First-principles data

## Si: silicon with 1 C and 2 In added, and 2 Si removed, structure 2e474f
PBEsol results
energy from the start: -0.17 eV